DFT results

With HSE06, we obtain for the (110) face of Cr1 O4 Pd1 (I4₁md) (8.9 Å slab) a magnetization M of 0.2 μB/atom.